## InZnSc$_{3}$ (Cmcm, orthorhombic)
r²SCAN results
cell volume per atom: 21 A^3/atom